crystal, symmetry, theory, HSE06 band gap before the G0W0 quasiparticle correction [eV]
V₂TiO₄, Fd-3m, DFT (HSE06), 2.08